Computed values

| Formula | Case | Functional | ⁶⁹Ga quadrupolar coupling constant CQ [MHz] | Spin density integrated over the atom's Voronoi cell [electrons] |
|---|---|---|---|---|
| hexagonal GaN | nitrogen vacancy defect (VN), charge 0, spin 1/2, about Cs symmetry, nucleus: Ga with 3 N at 1.94 to 2.00 Å, 2.96 Å from the atom with the most spin | r2SCAN on HSE06 geometries | 23.7 | 0.126 |